First-principles data

Q: What does r²SCAN+rVV10 give for LaMg2Bi2 [P-3m1]?
A: The average Bader volume of La is 26.7 Å^3, the average Bader volume of Mg is 8.2 Å^3 and the average Bader volume of Bi is 54.7 Å^3.

Q: What does r2SCAN give for triclinic BaMn<sub>2</sub>AsN<sub>2</sub> [P-1, no. 2]?
A: The elastic modulus c<sub>24</sub> is 6.4 GPa, the elastic modulus c<sub>25</sub> is 8.4 GPa, the elastic modulus c<sub>26</sub> is 16.8 GPa, the elastic modulus c<sub>34</sub> is -0.2 GPa, the elastic modulus c<sub>35</sub> is 5.7 GPa and the elastic modulus c<sub>36</sub> is 4.6 GPa.

Task: estimate the r2SCAN result for orthorhombic Mg<sub>6</sub>Ga<sub>5</sub>Sn [Cmmm, no. 65].
Answer: Fermi-level DOS projected onto Ga 4s orbitals (per eV per Ga atom) 0.088, Fermi-level DOS projected onto Ga 4p orbitals (per eV per Ga atom) 0.42, Fermi-level DOS projected onto Sn 5s orbitals (per eV per Sn atom) 0.073 and Fermi-level DOS projected onto Sn 5p orbitals (per eV per Sn atom) 0.36

Task: estimate the r²SCAN+rVV10 result for LiSr2YTe4 [P2/m].
Answer: E<sub>f</sub> -1.74 eV per atom